First-principles data

Calculations on an O atom (bonded to 2 In and 2 Zn at 1.96 to 2.49 Å) in InGaZnO4 in the amorphous phase (defect-free, quenched sample 3) with r2SCAN (remark: such values missed their lab check; a learned potential made the glass) yield a NQCC C_Q for ¹⁷O of 3.88 MHz and a quadrupolar asymmetry of 0.17. With LAK on r²SCAN geometries, we obtain for an O atom (bonded to 4 In; 3.45 Å from the defect) at an O vacancy holding one H (charge -1; as H on metal; the missing O was bonded to 3 In; nearest metals In at 1.4 Å, In at 1.9 Å, In at 2.3 Å, In at 3.1 Å and In at 3.8 Å) in In2O3 in the amorphous phase (remark: such values missed their lab check; a learned potential made the glass; metals trap two of the electrons, and in HSE06 such forms are almost never as stable as charge +1) a NQCC C_Q for ¹⁷O of 3.41 MHz. With HSE06 on r²SCAN geometries, we obtain for an O atom (bonded to 3 Ga; 3.95 Å from the defect) at interstitial H (charge -1; as H on metal; nearest metals Ga at 1.5 Å, Ga at 2.9 Å, Ga at 2.9 Å, Ga at 3.0 Å and Ga at 3.0 Å) in amorphous Ga2O3 (remark: such values missed their lab check; a learned potential made the glass; usually not the lowest form at this charge; includes a lasting rearrangement of the glass) a NQCC C_Q for ¹⁷O of 6.54 MHz. Calculations on an O atom (bonded to 2 In and 1 Ga; 2.92 Å from the defect) at an O vacancy holding one H (charge +1; as H on metal; the missing O was bonded to 2 In and 2 Ga; nearest metals Ga at 2.0 Å, In at 2.1 Å, Ga at 2.3 Å, In at 2.7 Å and Ga at 3.3 Å) in non-crystalline In-Ga oxide of metal composition In:Ga = 3:1 with LAK on r²SCAN geometries (remark: such values missed their lab check; a learned potential made the glass) yield a NQCC C_Q for ¹⁷O of 5.43 MHz. With r2SCAN, we obtain for an O atom (bonded to 1 Ga and 2 Zn at 1.82 to 1.90 Å) in amorphous In-Ga-Zn oxide (In:Ga:Zn = 1:2:1) (defect-free, quenched sample 1) (remark: such values missed their lab check; a learned potential made the glass) a NQCC C_Q for ¹⁷O of 5.05 MHz and a quadrupolar asymmetry of 0.21. Calculations on an O atom (bonded to 2 In, 1 Ga and 1 Zn; to 1 In, 1 Ga and 1 Zn without the defect; 3.30 Å from the defect) at interstitial H (charge -1; as H on metal; nearest metals Zn at 1.6 Å, In at 2.1 Å, Ga at 2.7 Å, In at 2.8 Å and In at 3.3 Å) in amorphous In-Ga-Zn oxide (In:Ga:Zn = 2:2:1) with LAK on r²SCAN geometries (remark: such values missed their lab check; a learned potential made the glass; usually not the lowest form at this charge; includes a lasting rearrangement of the glass) yield a NQCC C_Q for ¹⁷O of 0.84 MHz. With LAK on r²SCAN geometries, we obtain for an O atom (bonded to 2 In, 1 Ga and 1 Zn; to 2 In and 1 Ga without the defect; 3.84 Å from the defect) at interstitial H (charge -1; as a hydroxyl; nearest metals Ga at 2.3 Å, In at 2.4 Å, Zn at 2.7 Å, In at 2.7 Å and Zn at 2.8 Å) in a-InGaZnO (In:Ga:Zn = 2:1:2) (remark: such values missed their lab check; a learned potential made the glass; it may ionize in a larger cell; metals trap two of the electrons, and in HSE06 such forms are almost never as stable as charge +1; the sign means little, as η is near 1) a NQCC C_Q for ¹⁷O of -2.05 MHz. With HSE06 on r²SCAN geometries, we obtain for an O atom (bonded to 3 In and 1 Zn; 2.97 Å from the defect) at an O vacancy (charge 0; the missing O was bonded to 4 In; nearest metals In at 2.0 Å, In at 2.1 Å, In at 2.3 Å, In at 2.4 Å and In at 3.5 Å) in non-crystalline In-Zn oxide of metal composition In:Zn = 5:1 (remark: such values missed their lab check; a learned potential made the glass; it may ionize in a larger cell) a NQCC C_Q for ¹⁷O of -2.58 MHz. Calculations on an O atom (bonded to 2 In and 1 Zn; 3.14 Å from the defect) at an O vacancy (charge +2; the missing O was bonded to 3 In; nearest metals In at 2.1 Å, In at 2.6 Å, In at 3.4 Å, In at 3.5 Å and In at 3.5 Å) in non-crystalline In-Zn oxide of metal composition In:Zn = 2:1 with LAK on r²SCAN geometries (remark: such values missed their lab check; a learned potential made the glass) yield a NQCC C_Q for ¹⁷O of 4.15 MHz. Calculations on an O atom (bonded to 4 In; 3.01 Å from the defect) at interstitial H (charge +1; as a hydroxyl; nearest metals In at 2.7 Å, In at 2.8 Å, In at 2.9 Å, In at 3.0 Å and In at 3.1 Å) in a-InGaZnO (In:Ga:Zn = 4:1:1) with HSE06 on r²SCAN geometries (remark: such values missed their lab check; a learned potential made the glass; includes a lasting rearrangement of the glass) yield a NQCC C_Q for ¹⁷O of 2.05 MHz. Calculations on an O atom (bonded to 3 In and 1 Zn; 3.50 Å from the defect) at an O vacancy (charge 0; the missing O was bonded to 2 In, 1 Ga and 1 Zn; nearest metals Zn at 1.4 Å, In at 2.3 Å, In at 2.4 Å, Ga at 2.4 Å and Zn at 3.5 Å) in a-InGaZnO (In:Ga:Zn = 2:1:1) with r2SCAN (remark: such values missed their lab check; a learned potential made the glass; it may ionize in a larger cell) yield a NQCC C_Q for ¹⁷O of 2.32 MHz and a quadrupolar asymmetry of 0.58. Calculations on an O atom (bonded to 1 Ga and 3 Zn; 3.49 Å from the defect) at interstitial H (charge +1; as a hydroxyl; nearest metals Zn at 2.5 Å, In at 2.6 Å, In at 2.7 Å, In at 3.1 Å and Ga at 3.2 Å) in a-InGaZnO (In:Ga:Zn = 5:1:6) with HSE06 on r²SCAN geometries (remark: such values missed their lab check; a learned potential made the glass) yield a NQCC C_Q for ¹⁷O of -2.40 MHz. With LAK on r²SCAN geometries, we obtain for an O atom (bonded to 1 In and 3 Zn at 1.96 to 2.43 Å) in non-crystalline In-Zn oxide of metal composition In:Zn = 1:3 (defect-free, quenched sample 3) (remark: such values missed their lab check; a learned potential made the glass; the sign means little, as η is near 1) a NQCC C_Q for ¹⁷O of -3.23 MHz. Calculations on an O atom (bonded to 2 In and 2 Zn; 2.73 Å from the defect) at an O vacancy holding one H (charge -1; as H on metal; the missing O was bonded to 1 In, 1 Ga and 1 Zn; nearest metals Ga at 2.0 Å, In at 2.1 Å, Zn at 2.4 Å, In at 3.2 Å and Zn at 3.5 Å) in a-InGaZnO (In:Ga:Zn = 1:1:4) with LAK on r²SCAN geometries (remark: such values missed their lab check; a learned potential made the glass; it may ionize in a larger cell; metals trap two of the electrons, and in HSE06 such forms are almost never as stable as charge +1) yield a NQCC C_Q for ¹⁷O of 3.43 MHz. Calculations on an O atom (bonded to 3 In and 1 Zn; 3.42 Å from the defect) at an O vacancy (charge +2; the missing O was bonded to 3 In; nearest metals In at 2.4 Å, In at 2.6 Å, In at 2.9 Å, In at 2.9 Å and Zn at 3.2 Å) in a-InGaZnO (In:Ga:Zn = 10:1:1) with LAK on r²SCAN geometries (remark: such values missed their lab check; a learned potential made the glass) yield a NQCC C_Q for ¹⁷O of -2.25 MHz. Calculations on an O atom (bonded to 2 In and 1 Ga; 3.85 Å from the defect) at an O vacancy (charge 0; the missing O was bonded to 1 In, 1 Ga and 2 Zn; nearest metals Ga at 1.7 Å, Zn at 1.9 Å, Zn at 2.0 Å, In at 2.9 Å and Ga at 3.2 Å) in a-InGaZnO (In:Ga:Zn = 4:2:3) with HSE06 on r²SCAN geometries (remark: such values missed their lab check; a learned potential made the glass) yield a NQCC C_Q for ¹⁷O of 6.64 MHz.